First-principles data

orthorhombic BiInSn4Ni6 (No. 38); SevenNet-l3i5 (machine-learned potential); volume: 17.9 Å³/atom
Ti3Pt (Pm-3n), Au substituting for Pt, 1 in 8; r2SCAN-L (remark: doubtful: it includes the strain energy of another functional's geometry); substitution energy: 1.21 eV
monoclinic Zn2CdBeS4 (No. 8), selenium at the sulfur position (SeS) (site 1 of 8), substitution level 1/16; TM (remark: doubtful: it includes the strain energy of another functional's geometry); substitution energy: 0.40 eV
orthorhombic AuLi7N2 (No. 65), neutral gold-site vacancy (VAu), 40-atom simulation cell; DFT (r2SCAN); mean outward shift of the defect site's first shell of neighbours: 0.075 Å; largest shift of a host atom: 0.087 Å
wolframite NbInO4, platinum at the indium position (PtIn), substitution level 1/8; AM05 (remark: doubtful: it includes the strain energy of another functional's geometry); substitution energy: 4.26 eV
monoclinic In2ZnAg2S5 (No. 8), (010)-oriented surface, film 4.0 angstroms in thickness; DFT-PBEsol; theoretical band gap: 1.38 eV
monoclinic PdNiPt10 (No. 8); EAM (force field); volume: 14.8 Å³/atom
monoclinic SnVS4 (No. 12); HSE06+D3(BJ) (remark: doubtful: it includes the strain energy of another functional's geometry); energy of formation: -0.72 eV/atom
Ta2Ni3Rh (Amm2); DFT (LDA) (remark: doubtful: it includes the strain energy of another functional's geometry); energy of mixing from TaRh2 and TaNi2 in the Immm structure: -0.867 meV/atom
orthorhombic Al2Ru (No. 70), carbon at the aluminum position (CAl), substitution level 1/32; DFT-PBEsol; substitution energy: 4.41 eV
rhombohedral CdPb3S2Se2 (No. 160), phosphorus at the sulfur position (PS) (next to 3 Cd and 3 Pb), substitution level 1/8; vdW-DF; theoretical widest gap near the Fermi level: 0.781 eV; theoretical gap between filled and empty levels: 0.000 eV
tetragonal NbTaTi2N4 (No. 139), (100)-oriented surface, film 4.3 angstroms in thickness; DFT (r2SCAN); work function: 2.84 eV
Sc2PTe2, chlorine at the tellurium position (ClTe) in a sheet, dopant: Cl, 12.5%; DFT (r2SCAN); density of states within about 0.4 eV of the Fermi level: 0.393 states/eV per atom
monoclinic Ni3Pt5Si8 (No. 6); OFR2; density of states within about 0.4 eV of the Fermi level: 0.268 states/eV per atom
monoclinic TlHCl2 (No. 11), free-standing 2D crystal, 3L; hybrid DFT (HSE06); theoretical smallest direct gap: 4.269 eV
hexagonal YLaO3 (No. 191); hybrid DFT (HSE06); theoretical widest gap near the Fermi level: 3.151 eV; theoretical gap between filled and empty levels: 3.151 eV
NbTe2 (P63/mmc), sheet, 2 layers; r2SCAN+D3(BJ) (remark: doubtful); work function: 5.26 eV
triclinic La6As2P3Se (No. 2), neutral arsenic-on-phosphorus antisite defect (AsP) (site 2 of 2), 36-atom simulation cell, with respect to the elemental phases; DFT (r2SCAN); defect formation energy: 0.00 eV
tetragonal GaPdMg (No. 107); rev-vdW-DF2; density of states within about 0.2 eV of the Fermi level: 0.283 states/eV per atom; mean Fermi velocity: 8.630 10⁵ m/s
monoclinic AgCuBaO2 (No. 15); DFT (r2SCAN); onset of strong absorption (10 per μm): 2.623 eV; reflectance at 589 nm: 20.84 %; refractive index at 589 nm: 2.680; extinction coefficient at 589 nm: 0.009; refractive index at 193 nm: 1.760; extinction coefficient at 193 nm: 1.243
GeS2 (I-42d), Bi substituting for S, 1 in 20; DFT (r2SCAN); net spin moment of the cell: 1 μB; largest spin moment on one atom: 0.365 μB
monoclinic Ga4MgO7 (No. 15); PBEsol0; theoretical widest gap near the Fermi level: 5.132 eV; theoretical gap between filled and empty levels: 5.132 eV
orthorhombic AlGa5P6 (No. 25), silicon at the phosphorus position (SiP) (site 1 of 4), substitution level 1/12; r2SCAN+D4; substitution energy: 2.49 eV
rhombohedral SnRe3S4Te4 (No. 160), arsenic at the tellurium position (AsTe) (next to 2 Re and 1 Sn), substitution level 1/16; DFT (r2SCAN); lattice constant a: 7.062 Å; lattice constant c: 20.67 Å; mean distance from the doped site to its 3 nearest neighbours: 2.612 Å; change in volume per atom: -0.888 %
monoclinic CoPb2TeO6 (No. 12), neutral lead-site vacancy (VPb), 30-atom simulation cell, with respect to the elemental phases; DFT (r2SCAN); defect formation energy: 3.33 eV
Cr2W, (001) slab, thickness ≈ 13 Å, Mn substituted for the outermost Cr; MS1; theoretical band gap: 0.00 eV
tetragonal CdLi2SiS4 (No. 82), (100)-oriented surface, film 5.6 angstroms in thickness; DFT-PBEsol; electron affinity: 2.97 eV
rhombohedral Bi (No. 166), nickel substitutional (NiBi), substitution level 1/32; rev-vdW-DF2; density of states within about 0.4 eV of the Fermi level: 0.362 states/eV per atom
monoclinic ZrHg3Se2Br6 (No. 14); r2SCAN+D3(BJ)-ATM; theoretical band gap: 2.43 eV
tetragonal Ga2CuTe4 (No. 121); hybrid DFT (HSE06); density of states within about 0.2 eV of the Fermi level: 0.409 states/eV per atom
cubic Cu4PdSb (No. 216), neutral antimony-on-copper antisite defect (SbCu), 24-atom simulation cell, with respect to the elemental phases; DFT (r2SCAN); defect formation energy: 0.55 eV
MgNi2In (P63/mmc), (10-10) surface, 3.7 Å film; HSEsol (remark: doubtful: it includes the strain energy of another functional's geometry); surface energy: 1.77 J/m2